r2SCAN+rVV10 shifted to the HSE06 gap run on Ag3SbSe2S2 in #5 finished: refractive index at 589 nm (at 49° from a) = 3.26, refractive index at 589 nm (along b) = 3.57, refractive index at 589 nm (at 20° from c) = 3.42
r2SCAN+rVV10 shifted to the HSE06 gap run on Rb4Y3PuTe8 in #166 finished: refractive index at 589 nm (across c) = 2.65, refractive index at 589 nm (along c) = 2.40
r2SCAN shifted to the HSE06 gap run on LiZnPO4·H2O in #33 finished: refractive index at 589 nm (along a) = 1.55, refractive index at 589 nm (along b) = 1.56, refractive index at 589 nm (along c) = 1.57
r2SCAN+U shifted to the HSE06 gap run on SrCr3O(PO4)3 in #11 finished: refractive index at 589 nm (at 3° from c) = 1.79, refractive index at 589 nm (along b) = 1.82, refractive index at 589 nm (nearly perpendicular to the bc plane) = 1.83